DFT results

Q: What does r2SCAN give for Ca₂CuZn₄Si₃ in P4̄m2?
A: The elastic stiffness constant C44 is 22.3 GPa.

Q: What does r2SCAN + SOC give for Ni₂RhB in Cmcm?
A: The μ_orb of Rh (spins ∥ c) is 0.014 μ_B, the mL(Ni) with spins along the a direction is 0.013 μ_B and the mL(Rh) with spins along the a direction is 0.013 μ_B.

Task: estimate the r2SCAN+rVV10 result for K₈I₃Cl₄ in C2/m.
Answer: K 3p orbital occupancy per atom 5.9, DOS-weighted average of E − E_VBM over occupied K 3p states -15.98 eV, I 5p orbital occupancy per atom 5.7, DOS-weighted average of E − E_VBM over occupied I 5p states -4.57 eV, Cl 3p orbital occupancy per atom 5.8 and DOS-weighted average of E − E_VBM over occupied Cl 3p states -5.16 eV

Q: What does r2SCAN give for RhPt₂Bi₄ in C2/m?
A: The EFG asymmetry parameter η at the Rh site is 0.84, the Pt-site Vzz is -6.80 ×10²¹ V/m² and the EFG asymmetry parameter η at the Pt site is 0.40.